DFT results

According to r2SCAN+rVV10, ordered Sc₀.₁₂₅Al₀.₈₇₅N (No. 8) has a density of 3.32 g/cm³, a decomposition energy (negative if stable) of 88 meV/atom and an E_coh of 5.96 eV/atom.
At the r2SCAN level, ThB₄(111) surface (No. 127) shows a surface formation energy of 2.22 J/m².
At the r2SCAN+rVV10 level, Ca₅Al₂Sb₆ (No. 55) shows a bulk modulus B_0 of 45 GPa. In the lab, it shows a bulk modulus of 39.4 GPa (speed of sound).
According to r2SCAN, Zr₃Nb₂Ge₃(0001) surface (No. 193) has a surface formation energy of 1.98 J/m².
At the r2SCAN+rVV10 level, Tl₃NbSe₄ (No. 217) shows a bulk modulus B_0 of 26 GPa.
At the r2SCAN+rVV10 level, CsMoO₂F₃(101) surface (No. 74) (remark: perhaps lowered by a distortion) shows a surface formation energy of 0.32 J/m².
According to HSE06, ZnGeTeO6 (P42nm) has a volume per atom of 10.4 Å³ per atom.
According to the study of adsorption in BEEF-vdW (on RPBE's structures), Pt₂Ge₃(410) surface (No. 62) has a BEEF-vdW ensemble standard deviation of the CO adsorption energy of 0.16 eV.